Fe3Pt4Ni5 (P-4m2, No. 115), neutral Ni-on-Fe antisite (NiFe) (next to 6 Ni and 6 Pt), 48-atom supercell, referenced to the pure elements by PBEsol → E_form 0.24 eV
CoNi2AgAl4 (P4/mmm, No. 123), neutral Ag vacancy (VAg), simulation box of 32 atoms by HISS (remark: doubtful) → net spin magnetisation per cell 7.51 μ_B
LaFeCoB2 (I-4m2, No. 119), neutral La vacancy (VLa), 25-atom supercell, referenced to the pure elements by r2SCAN+rVV10 → E_form 4.14 eV
SiC (Imm2, No. 44) by AM05 → density of states within about 0.4 eV of the Fermi energy 0.202 states/eV per atom
Ga2SSe2 (Cm, No. 8) by HSE06 → atomic volume 24.3 Å³ per atom
In2AlAsSb2 (I-4m2, No. 119), (100) surface, 6.6 Å thick by HSE06 → theoretical VBM–CBM gap 0.61 eV
C15 ZrCo2 (Fd-3m, No. 227) by MS-B86bl → density of states within about 0.4 eV of the Fermi energy 1.211 states/eV per atom
TiCuAl2 (R-3m, No. 166), (11-20) surface, 5.6 Å thick by r²SCAN → density of states within about 0.2 eV of the Fermi energy 0.659 states/eV per atom
MgCo2O3 (Immm) by PBEsol (remark: not the ground state) → net spin moment 1.00 μB per atom
InAl2NAs2 (Cm, No. 8), S atom occupying a N lattice site (SN), 1 of 6 replaced by MACE-MPA-0 (machine-learned potential) → ΔE_sub -0.38 eV
Pb2Sn2S3Se (Pm, No. 6), Ge atom occupying a Sn lattice site (GeSn) (next to 4 S and 2 Se), 1 of 8 replaced by HSE06 → theoretical width of the largest electronic gap close to E_F 0.258 eV, theoretical HOMO-LUMO gap 0.258 eV
K2CuO2, (110)-oriented film, film thickness ~11 Å, plane indexed on the ordered lattice by SCAN+rVV10 → CBM depth below vacuum 3.65 eV
Ti2TaGe6 (C222, No. 21), (001) surface, 13.5 Å thick by PBEsol → surface energy γ 1.79 J/m2
Ba3Hf2MnO9 (P-3m1, No. 164), neutral Ba vacancy (VBa) (site 2 of 2), simulation box of 30 atoms by PBEsol → net spin magnetisation per cell 4 μ_B, maximum spin magnetic moment on a single atom 2.155 μ_B
HfVSe3Te (Cm, No. 8), isolated sheet, 2 layers thick by HISS → net spin moment 0.27 μB per atom
Pb3SnS4 (Pm), neutral Sn interstitial, 32-atom cell, from the pure elements by HSE06 (remark: doubtful: it includes the strain energy of another functional's geometry) → E_form 2.21 eV